1. Pt3S6Se2 (space group #1): DFT-PBEsol (remark: doubtful: the cell and its end members may not have kept one structure) excess enthalpy over a mechanical mixture of R-3 Pt3Se8 and R-3 Pt3S8 -1.064 meV atom⁻¹